Crystal  Symmetry  Case  lab value  Functional  Result
Cd<sub>3</sub>SSe<sub>2</sub>  No. 156  -  -  M06-SX  calculated minimum direct band gap 1.629 eV
Mg<sub>6</sub>GeO<sub>8</sub>  No. 225  -  -  HSE  calculated minimum direct band gap 6.211 eV
LiYRhAs  No. 216  -  -  r2SCAN50  calculated minimum direct band gap 2.491 eV
HfSnPt<sub>2</sub>Se<sub>8</sub>  No. 10  -  -  N12-SX  calculated minimum direct band gap 1.475 eV
delafossite AgAlO2  R-3m  +4.5% shear strain between [0001] and [11-20]  -  HSE  calculated minimum direct band gap 4.143 eV
FrAgCu<sub>2</sub>Se<sub>2</sub>  No. 12  (010) biaxial strain, ε = -2%  -  DD-PBE0  calculated minimum direct band gap 3.112 eV
Cd<sub>2</sub>HgSeTe<sub>2</sub>  No. 8  applied [001]–[010] shear of +1.12%  -  DSH  calculated minimum direct band gap 1.033 eV
HP-bismuth(III) oxide  -  (0001) biaxial strain, ε = +1.6%  unstrained Bi2O3 (β, tetragonal, P-421c): band gap = 2.58 eV  r2SCAN0+SOC  calculated minimum direct band gap 3.725 eV; strain energy per atom 2.717 meV/atom; ⟨σ<sub>∥</sub>⟩ (tension positive) 1.633 GPa
Cs2Li3At5  C2/m  +1.2% biaxial strain in the (100) plane  -  HISS+SOC  calculated minimum direct band gap 3.102 eV
ScO2  C2/m  +3% uniaxial strain along [100], other dimensions held  -  r2SCAN0  calculated minimum direct band gap 6.429 eV
rhombohedral KIO3  R3m  -  KIO3 (P1): optical gap = 4.02 eV (single crystal, 298 K, optical absorption edge)  DD-RSH-CAM  calculated minimum direct band gap 5.288 eV
BeZn5S3Te3  P3m1  -  -  sX-LDA  calculated minimum direct band gap 0.978 eV
cubic potassium fluorogermanate  -  -  -  HSE06@PBE  calculated minimum direct band gap 8.719 eV
YSeI  No. 59  (001) in-plane biaxial strain of -3%, no out-of-plane cell relaxation  -  HSE06+D3  calculated minimum direct band gap 2.873 eV; strain energy per atom 19.19 meV/atom; ⟨σ<sub>∥</sub>⟩ (tension positive) -2.971 GPa
Pb<sub>3</sub>Hg<sub>3</sub>S<sub>4</sub>Se<sub>2</sub>  No. 156  -  -  GGA-PBEsol  calculated minimum direct band gap 0.159 eV
YZnSbO  No. 129  -  -  evGW0@r2SCAN  calculated minimum direct band gap 1.325 eV